DFT results

PBE predicts that the strontium yttrium sulfide SrYS2 (P4/nmm) has an atomic volume of 24 A^3/atom.